formula & space group & case & functional & remark & result \\
\hline
the reaction Ru(C6H6)(chd)* + O* → Ru(chd)* + cyclo[CH(O)CHCHCHCHCH]* on Ru(0001) & - & chd: 1,3-cyclohexadiene & rev-vdW-DF2 & this method puts whole depositions too far uphill & reaction energy (each species adsorbed separately) -1.17 eV \\
amorphous oxide with a metal composition of In:Ga:Zn = 5:1:6 & - & Zn atom (bonded to 4 O; 3.29 Å from the defect) at an O vacancy holding one H (charge +1; as H on metal; the missing O was bonded to 1 In, 1 Ga and 1 Zn; nearest metals Zn at 1.8 Å, Ga at 2.0 Å, In at 2.7 Å, Zn at 3.3 Å and Zn at 3.4 Å) & LAK on r²SCAN geometries & such values missed their lab check; a learned potential made the glass & quadrupole coupling C_Q of ⁶⁷Zn 43.7 MHz \\
wurtzite Al0.67Sc0.33N with substitutional Be (4.17% of cations) and substitutional O (4.17% of anions) & - & stress-free, one quasi-random Al30Sc16Be2N46O2 cell, lowest unconstrained path found for polarization reversal in 48 formula units & r²SCAN+rVV10 & - & volume per cation site (at the transition state) 23.17 Å³; c/a ratio (at the transition state) 1.519; theoretical band gap (at the transition state) 3.3 eV \\
heavily germanium-doped ZnO (P63mc, 2.78% of the zinc replaced, 1.2×10²¹ dopant atoms/cm³) & - & periodic array of neutral dopants, at the undoped r2SCAN lattice, no spin-orbit coupling & HSE06 on r²SCAN geometries & not checked against measurements; the Fermi level is uncertain & Fermi level above the conduction band edge 1.752 eV \\
free-standing (111) slab of polar orthorhombic (Pca21) ZrO2 with 8 cation layers & - & polar axis c, with 4 H2O taken up on each face and 1 × (H⁺ taken off on the positive face and H⁺ added on the negative face) per 46 Å² cell & r²SCAN+rVV10 & not checked against measurements; some molecules are loosely bound and turn easily; sensitive to the arrangement of H & vacuum level at the polarization's positive face minus that at its negative face 0.96 eV; change in ionisation energy from the bare film (from the bulk band edge, mean of both faces) -1.60 eV \\
the aqueous cleavage of the Si-N bond of Si(NH2)2F-NH2 (a cluster model of silicon nitride) by HF with H3O⁺ & - & 3 further explicit waters, etchant at 1 mol/L, its parts already together, associative path & PBE0-D3(BJ)/SMD//B3LYP-D4 & this method missed its lab check & Gibbs energy of the fourth intermediate relative to the separated reactants (adduct, 25 °C) -106.8 kJ/mol; Gibbs energy of the third transition state relative to the separated reactants (3 H transfers, 25 °C) -101.1 kJ/mol; Gibbs energy of the fifth intermediate relative to the separated reactants (adduct, 25 °C) -172.9 kJ/mol; Gibbs energy of the fourth transition state relative to the separated reactants (Si-N breaks, 25 °C) -115.9 kJ/mol; Gibbs energy of the product complex relative to the separated reactants (25 °C) -183.3 kJ/mol \\
amorphous InGaZnO4 (cooled at 270 K/ps) & - & Zn atom (bonded to 4 O; 2.97 Å from the defect) at an O vacancy holding one H (charge -1; as H on metal; the missing O was bonded to 1 In and 2 Ga; nearest metals Ga at 1.7 Å, Ga at 1.8 Å, In at 2.5 Å, Ga at 3.4 Å and Zn at 3.4 Å) & HSE06 on r²SCAN geometries & such values missed their lab check; a learned potential made the glass; metals trap two of the electrons, and in HSE06 such forms are almost never as stable as charge +1; includes a lasting rearrangement of the glass & quadrupole coupling C_Q of ⁶⁷Zn 25.3 MHz \\
bare C54-TiSi2(001) & - & etch step HF(g) → F (on 1 Ti) + H (on 1 Si) (HF breaking its H-F bond), 1.57 nm² cell & r²SCAN+rVV10 & the surface is metastable, as it has a lower form & zero-point correction to the activation barrier (from the adsorbed state) -0.10 eV; zero-point correction to the transition-state energy (relative to the separated reactants) -0.08 eV; zero-point correction to the adsorption energy before reaction 0.02 eV; zero-point correction to the reaction energy (from the separated reactants to the product) -0.01 eV \\
4H-SiC & P63mc & Pt on C's site, 4H polytype, quasi-cubic (k) C site, charge +2, no free-carrier scattering, 1e20 defects/cm³, averaged over directions & HSE06 (partly with r²SCAN force constants) + T-matrix and Boltzmann transport & the same calculation in r2SCAN missed its lab check on dopants that give free carriers; the defect's scattering is probably a little low; from a small supercell, whose images affect the defect strongly & reduction of the lattice thermal conductivity at 300 K 75 %; added thermal resistivity at 300 K 6.2 m K/kW \\
Si(100)-(2×1), with one H on each dimer atom & - & band of the Si-H stretch of SiH bonded to three Si (one mode per cell) at the reacting site after the step Si-H* + HfCp(NMe2)3 → Si-Hf(C5H5)(NMe2)2* + HNMe2, 1.2 nm² cell & r²SCAN+rVV10 & the product may have lower forms & mean length of the stretching bonds 1.496 Å; Cartesian force constant between the bond's two atoms (along the bond) 15.7 eV/Å² \\
the reaction Ti(N(CH3)2)(Cp)* → Ti(N(CH3)2)* + (Cp)* on N/Ti-terminated TiN(100) & - & - & r²SCAN+rVV10//rev-vdW-DF2 & the same calculation in rev-vdW-DF2 missed its lab check & activation barrier from the adsorbed reactant 2.59 eV \\
RhCl(CO)2* + AlH3* → AlH3Cl* + Rh(CO)2* on Rh(111) & - & - & r²SCAN+rVV10//rev-vdW-DF2 & this method puts whole depositions too far uphill; the slab's lower magnetic state isn't used & reaction energy (each species adsorbed separately) -0.93 eV \\
α-aluminium oxide & R-3c & Si_{Al}–H_{i} complex, charge +1, spin 1/2, about C1 symmetry, nucleus: O with 4 Al at 1.84 to 1.98 Å and 1 H at 2.03 Å, 2.03 Å from the atom with the most spin & HSE & this charge is never the stable one & net p spin on the atom (in its PAW sphere) 0.040 electrons \\
the aqueous cleavage of the Ge-Ge bond of GeH2F-GeH3 (a cluster model of germanium) by F⁻ & - & 3 further explicit waters, etchant at 1 mol/L, direct path with no adduct & ωB97M-V/C-PCM//B3LYP-D4 & this method missed its lab check; ωB97M-V's barriers for Ge and SiGe are far above those from measured etch rates & Gibbs energy barrier at 25 °C (largest rise from the reactants or any minimum reached first) 112.7 kJ/mol; log10 of the Eyring rate per bond in s⁻¹ (25 °C, 1 mol/L of etchant) -7.0 \\
P42/nmc-phase Hf0.5Zr0.5O2 whose cation sites are 6.25% Fe and whose O sites are 1.56% vacant, the vacancies compensating the dopant & - & stress-free, one quasi-random Hf15Zr15Fe2O63 cell & HSE & not checked against measurements; the tetragonal cell is distorted, and is tetragonal only on average & shortest edge of the pseudocubic cell 5.073 Å; middle edge of the pseudocubic cell 5.085 Å; longest edge of the pseudocubic cell 5.207 Å \\
Na + Sn system (two neutral atoms in free space) & - & lowest electronic state found, head-on collision, by centre-of-mass energy & scalar-relativistic r²SCAN & not checked against measurements & distance of closest approach (at 1 eV) 2.045 Å; distance of closest approach (at 3 eV) 1.861 Å; distance of closest approach (at 10 eV) 1.559 Å; distance of closest approach (at 30 eV) 1.270 Å; distance of closest approach (at 100 eV) 0.994 Å; distance of closest approach (at 300 eV) 0.749 Å \\
niobium(II) sulfide & P-6m2 & r2SCAN structure & HSE06 + Boltzmann transport with a constant mean free path & not checked against measurements & transverse orbital magnetoresistance Δρ/ρ (averaged over three axes, with field times mean free path at 100 T nm) 0.38 %; transverse orbital magnetoresistance Δρ/ρ (averaged over three axes, with field times mean free path at 1000 T nm) 17 %; longitudinal orbital magnetoresistance Δρ/ρ (averaged over three axes, with field times mean free path at 100 T nm) 0.21 %; longitudinal orbital magnetoresistance Δρ/ρ (averaged over three axes, with field times mean free path at 1000 T nm) 11 % \\
an O vacancy near the interface of amorphous HfO2 on amorphous SiO2 & - & 2.0 Å into the amorphous HfO2 from interface 1, total charge +1, reaction: H in the O vacancy → the vacancy + H on a nearby anion & r²SCAN & one path at one site in one model; the products have a lower arrangement; not checked against measurements & reverse barrier 0.30 eV; reaction energy (final less initial state) 2.59 eV \\
bare Mo(110) surface & - & (cyclopentadienyl)tris(dimethylamido)hafnium adsorbed, 1.12 nm² cell & transition-state theory on rev-vdW-DF2//r²SCAN+rVV10 & this method missed its lab check on desorption & Arrhenius activation energy of molecular desorption (250 °C) 2.89 eV; log10 of the rate constant of molecular desorption in s⁻¹ (150 °C) -11.1; log10 of the rate constant of molecular desorption in s⁻¹ (250 °C) -4.5; log10 of the rate constant of molecular desorption in s⁻¹ (350 °C) 0.0; log10 of the rate constant of molecular desorption in s⁻¹ (450 °C) 3.2 \\
monoclinic hafnium dioxide & - & Si_{Hf}–N_{i} complex, charge -1, on the O site with 4 Hf at 2.14 to 2.25 Å, atom: Si with 3 O at 1.65 to 1.70 Å and 1 N at 1.76 Å, part of the defect & r²SCAN & - & Bader charge of Si (ground state) 3.11 e \\
a shorted capacitor of polar (Pca21) Hf0.5Zr0.5O2 (111) between Ru(0001) electrodes & - & 6 cation planes thick, ordered alloy, hcp Ru strained to fit the film, abrupt single-domain model, polarization counted from cubic fluorite, with 1/2 O removed and 1/2 N added for each outermost cation at its top interface, polarized toward the top interface & r²SCAN+rVV10 & not checked against measurements; includes any change in the interface's reconstruction & energy change from the stoichiometric interface (relative to O2 and N2 at 0 K, uncorrected) 2.02 eV per O replaced \\
gaseous WClBr⁻ & - & sextet, anion of: bromochlorotungsten & ωB97X-D3(BJ) & a ground state's spin is unsure; the ion may have a lower form & W-Cl distance 2.416 Å; W-Br distance 2.557 Å; Br-W-Cl angle 180 degrees \\
tungsten monocarbide & P-6m2 & Li diffusing by the vacancy mechanism, on W's site, paired with a vacancy of W & RPBE on r²SCAN geometries & not checked against measurements; activation energies built on it missed their lab check & migration barrier (within the (001) plane) 2.83 eV; upper bound on the migration barrier (in all three dimensions) 3.94 eV; top of the highest hop in which the guest moves (above the lowest guest-vacancy pair) 0.74 eV \\
C(0001) (graphite) & - & one impact of a neutral 42 eV Ar atom, incident along the normal, on a line that passes 0.70 Å from C at the top and 0.72 Å from C at the top, slab at 0 K & r²SCAN molecular dynamics & one trajectory, not a mean & greatest depth of the Ar (below the host's highest atom, negative above it) -0.12 Å; closest approach of the projectile to any C atom 1.50 Å; greatest recoil energy of any of the slab's C atoms 7.22 eV \\